(112)-oriented GaSn9 surface in I-4, tetragonal by r2SCAN → surface formation energy 0.69 J m-2
strontianite (SrCO3) in Pnma, (210) surface by r2SCAN → surface formation energy 0.55 J m-2
(10-13)-oriented Sc2VMoC4 surface in P6_3/mmc, hexagonal by PBEsol → surface formation energy 2.45 J m-2
NaSr2Ta3O9 in P-3c1, (01-11) surface by r2SCAN → surface formation energy 1.22 J m-2
(111)-oriented Ra2Pb surface in Fm-3m, cubic by r2SCAN → surface formation energy 0.29 J m-2
(131)-oriented Fe2Al2SiB6 surface in Cmmm, orthorhombic by PBEsol → surface formation energy 1.64 J m-2
(110)-oriented Li4CuAgSb2 surface in I-42d, tetragonal by r²SCAN+rVV10 → surface formation energy 0.70 J m-2
(103)-oriented TaW2GeSi5 surface in I4mm, tetragonal by r2SCAN → surface formation energy 2.12 J m-2
CaAuGa in Pnma, (201) surface by r2SCAN → surface formation energy 0.92 J m-2
(213)-oriented Li2AuAlAs2 surface in I-42d, tetragonal by r2SCAN → surface formation energy 0.57 J m-2
(012)-oriented Sr14Ge11N6 surface in Pmmn, orthorhombic by r²SCAN+rVV10 → surface formation energy 0.88 J m-2
BC2N in R3m, (01-15) surface by r2SCAN (remark: may be polar) → surface formation energy 3.78 J m-2
(0001)-oriented Ti2AlN MAX phase surface by r2SCAN → surface formation energy 2.37 J m-2
(101)-oriented ScGeO surface in P4/nmm, tetragonal by r2SCAN → surface formation energy 0.87 J m-2
(021)-oriented Sc3B3N surface in C2/m, monoclinic by PBEsol → surface formation energy 2.39 J m-2
(110)-oriented ZnBe3Te4 surface in I-43m, cubic by r2SCAN → surface formation energy 0.39 J m-2
(401)-oriented HgSnSe3 surface in C222, orthorhombic by r²SCAN+rVV10 (remark: may be polar) → surface formation energy 0.45 J m-2
(010)-oriented ZnI2 surface in Ibam, orthorhombic by r²SCAN+rVV10 → surface formation energy 0.10 J m-2
(110)-oriented LuB12 surface in Fm-3m, cubic by r2SCAN → surface formation energy 2.67 J m-2
purple plague (AuAl2) in Fm-3m, cubic, (100)-oriented surface by r2SCAN → surface formation energy 1.58 J m-2
(011)-oriented CsRb2Ta3O6(BO3)2 surface in Amm2, orthorhombic by r2SCAN → surface formation energy 1.04 J m-2
(013)-oriented TiSe5 surface in Fmm2, orthorhombic by r²SCAN+D4 (remark: perhaps lowered by a distortion) → surface formation energy 0.26 J m-2
Pd3PtAl4 in I4/mmm, (101) surface by r2SCAN → surface formation energy 1.45 J m-2
Li2In3Ge3 in I-4m2, (100) surface by PBEsol → surface formation energy 0.72 J m-2
(100)-oriented Zr8O15 surface in P1, triclinic by r2SCAN → surface formation energy 1.17 J m-2
K4ZnSeS2 in P21, (100) surface by r2SCAN → surface formation energy 0.22 J m-2
LiPN2 in I-42d, (101) surface by r2SCAN (remark: may be polar) → surface formation energy 2.41 J m-2
(011)-oriented VSi2 surface in F222, orthorhombic by r2SCAN → surface formation energy 2.24 J m-2
In4ZrTiSe10 in P1, (011) surface by r²SCAN+rVV10 (remark: perhaps lowered by a distortion) → surface formation energy 0.37 J m-2
(0001)-oriented LaSb3Te6 surface in R3m, rhombohedral, another cut of the same face by r²SCAN+rVV10 → surface formation energy 0.19 J m-2
(100)-oriented BaPdF5 surface in C2/c, monoclinic by r2SCAN → surface formation energy 0.19 J m-2
FeTe2 in Pa-3, (210) surface by r²SCAN+rVV10 → surface formation energy 0.51 J m-2